At the PBE+D3(BJ) level, ordered BiSbTe₀.₅Se₂.₅ (No. 6) shows a volume of 28.1 A^3/atom.
According to vdW-DF2, La₂Zn₆Sn₂Ge (No. 38) has a volume of 23.6 A^3/atom.
According to LDA, ordered Ga₀.₈Al₀.₂As₀.₄P₀.₂Sb₀.₄ (No. 8) has a volume of 24.0 A^3/atom.
At the MACE-MPA-0 (machine-learned potential) level, Co₁₀Ag₃Pd (No. 6) shows a volume of 13.0 A^3/atom.